Calculated properties

| Crystal | Symmetry | Case | Method | Remark | Vertical emission energy if radiative (electron capture at charge 0) [eV] |
|---|---|---|---|---|---|
| monoclinic HfO₂ | P2₁/c, no. 14 | Ni_Hf, net spin moment: 2 μB for charge 0, 1 μB for charge -1 | r2SCAN | the spin is unsure; such energies were too low in their lab check | 3.20 |